crystal; symmetry; method; bulk modulus [GPa]
CdIn2SnAs4; I-42m; r2SCAN+rVV10; 59